Computed values

## otherwise H-terminated Si(001)-2×1, band of the bend of GeH bonded to three Si (2 modes per cell) at the reacting site after the step Cl* + H* → HCl(g) (with one atom from each of two neighbouring top atoms that aren't dimerised (SiH-Cl and GeH-H); each site atom also has an outer H), 2.4 nm² supercell
r²SCAN+rVV10 results
remark: the product may have lower forms
harmonic frequency ω of the band's lowest-frequency mode: 561 cm^-1
highest harmonic normal-mode frequency within the band: 570 cm^-1

## a-SiO₂ (4.1 OH/nm²), band of the O-H stretch of hydrogen-bonded OH bonded to Si (the higher in wavenumber of 2 such; 2 modes per cell) at the reacting site after the step O-SiHCl2* + H2O → O-SiHCl(OH)* + HCl (earlier: SiHCl3 binds at O-H and loses Cl as HCl), 1.5 nm² supercell
r²SCAN+rVV10 results
remark: such values missed their lab check in r2SCAN+rVV10; one small patch, and a learned potential made the glass; the product may have lower forms
harmonic frequency ω of the band's lowest-frequency mode: 3462 cm^-1
highest harmonic normal-mode frequency within the band: 3475 cm^-1

## β-Si₃N₄(0001) with NH₂ and NH coverages of 6.0 and 6.0 nm⁻², band of the umbrella of CH3 bonded to N (6 modes per cell) at the reacting site after the step N-H* + Hf(NMe2)4 → N-Hf(NMe2)3* + HNMe2, 1.5 nm² supercell
r²SCAN+rVV10 results
remark: such values missed their lab check in r2SCAN+rVV10; the product may have lower forms
harmonic frequency ω of the band's lowest-frequency mode: 1413 cm^-1
highest harmonic normal-mode frequency within the band: 1446 cm^-1